Calculated properties

Formula	Symmetry	Case	Method	Remark	Calculated bandgap energy [eV]	observed
CuCd	Pm-3m	-	LDA	-	0.00	-
graphite (C)	P6$_3$/mmc	(0001)-plane biaxial strain: +2%	GFN1-xTB (tight binding)	-	0.00	unstrained C (graphite, P63/mmc): band gap 0.0 eV (0 K)
TiTaMo$_4$	P2/m	-	r2SCAN	-	0.00	-
TiH	P42/mmc	at 10 GPa	WC	-	0.00	-
Cd2SeTe	Pmn21	-	PBEsol	-	0.32	-
AsB$_3$	Cm	-	HSE03	-	0.00	-
cubic BaZrO3	Pm-3m	+2.25% shear strain between [001] and [110]	HSEsol	-	4.50	unstrained BaZrO3 (cubic perovskite, Pm-3m): band gap 5.3 eV
MgZnAl$_4$O$_8$	F$\bar{4}$3m	-	PBE	-	4.31	-
Al$_3$P$_2$As	P3m1	biaxially strained by -2.4% in the (0001) plane, cell otherwise fixed	PBE+D3(BJ)	-	1.15	-
zinc-blende ZnSe	-	(001)-plane biaxial strain: +0.5%	mBJ	-	2.61	unstrained ZnSe (cubic, F-43m): band gap 2.8 eV
Li$_2$BiNbO$_6$	R$\bar{3}$	-	HSE06@PBE	-	2.71	-
CoCu$_5$Sn$_6$	P$\bar{3}$m1	+1% strain applied along the [1$\bar{1}$00] axis	r2SCAN+rVV10	-	0.00	-
LuTlPI	R3m	-	PBEsol	-	1.53	-
Sb$_{10}$S$_3$	R$\bar{3}$m	-	vdW-DF-C09	-	0.00	-
YAl$_2$BN$_4$	P3m1	-	PBE	-	1.95	-
BaSr2Sn3O6	C2	-	LDA	doubtful: the gap is so narrow that the bands may be crossed or inverted	0.02	-
HfSnO$_4$	R$\bar{3}$m	under an applied pressure of 5 GPa	LDA	-	2.44	-
InGaP2	P3m1	+1.8% shear strain between [1-100] and [11-20]	GW (G0W0 from PBEsol)	-	1.29	unstrained Ga0.5In0.5P (alloy, F-43m): band gap 1.9 eV (298 K, direct, random alloy (disordered Ga/In))
WN$_2$	P$\bar{6}$m2	+2% strain applied along the [1$\bar{1}$00] axis	HSE06	-	1.60	-
Li$_2$TaNbO$_6$	C2	+1.5% strain applied along the [010] axis	r2SCAN	-	4.15	-
rock-salt KBr	Fm$\bar{3}$m	under an applied pressure of 2 GPa	GW (G0W0 from PBE)	-	7.25	KBr (Fm-3m) at ambient pressure: band gap 7.6 eV
Ga$_3$PAs$_2$	Cm	-	PBE	-	0.57	-
CdHgZn$_2$S$_4$	P3m1	(0001)-plane biaxial strain: +2.4%	GW (G0W0 from PBE)	-	1.42	-
Be$_2$C	Fm$\bar{3}$m	-	r2SCAN	-	1.44	-